formula  case  functional  remark  adsorbate binding energy Eb (more negative = stronger binding) [eV]
imidazole adsorbed on amorphous SiO2 with 2.1 OSiMe3 and 2.1 OH per nm²  non-dissociative adsorption, θ = 0.69 nm⁻²  HSE06-D3//r2SCAN+rVV10  not checked against measurements; distant slab atoms move, so it may depend on the cell's size; one small patch, and a learned potential made the glass; the surface is metastable, as it has a lower form  -0.85